Simulation summary

Ti2Fe3Pt4 (C2/m) was studied in r2SCAN, where its V/N equals 14.3 A^3/atom.